## NiSiSe, thin film exposing the (100) face, about 8 Å thick
DFT (PBEsol) results
E_vac − E_VBM: 4.73 eV

## monoclinic In5P2As3(100) surface [C2, No. 5], 19.0 Å film
HSE06 hybrid DFT results
E_vac − E_VBM: 4.91 eV

## perovskite LuGaO3 [Pnma], (100) surface, 11.0 Å film
HSE12s+SOC results
E_vac − E_VBM: 7.51 eV

## monoclinic TaWReS6 [Cm, No. 8], 2D slab, 1 layer
HSE12s+SOC results
E_vac − E_VBM: 5.93 eV

## rhombohedral KTaO3(11-20) surface [R-3, No. 148], 10.9 Å film
DFT (PBEsol) results
E_vac − E_VBM: 6.54 eV

## orthorhombic BaZrF6(110) surface [Cmme, No. 67], 9.5 Å film
BEEF-vdW results
E_vac − E_VBM: 8.64 eV

## tetragonal Cu2CoBr4(101) surface [I-42m, No. 121], 14.8 Å film
HSE06 hybrid DFT results
E_vac − E_VBM: 6.61 eV

## orthorhombic TlIn4I5(100) surface [Immm, No. 71], 9.6 Å film
r2SCAN meta-GGA results
E_vac − E_VBM: 5.12 eV

## monoclinic Y2PbTe4(001) surface [C2/m, No. 12], 13.6 Å film
DFT-LDA results
E_vac − E_VBM: 5.54 eV

## pyrite-type SnN2(001) surface, 7.6 Å film
HSE06 hybrid DFT results
E_vac − E_VBM: 4.45 eV

## monoclinic CsAlSe2(100) surface [C2/c, No. 15], 10.6 Å film
DFT (PBEsol) results
E_vac − E_VBM: 4.77 eV

## KNaZnO2 [C2/c], (001) surface, 4.4 Å film
r2SCAN meta-GGA results
E_vac − E_VBM: 3.81 eV

## HBiSe2O6, neutral Se monovacancy (V_Se) (site 1 of 2) in a sheet, 30-atom cell
HSE06 hybrid DFT results
remark: doubtful
E_vac − E_VBM: 6.46 eV

## trigonal Y2GeCl2 [P-3m1, No. 164], 2D slab, 1 layer
HSE06+D3 results
E_vac − E_VBM: 4.49 eV

## orthorhombic Ba2PbF6(001) surface [Immm, No. 71], 6.4 Å film
HSE06 hybrid DFT results
E_vac − E_VBM: 6.18 eV

## monoclinic In4Se3S [P2/m, No. 10], 2D slab, 1 layer
DFT-LDA results
remark: doubtful
E_vac − E_VBM: 6.24 eV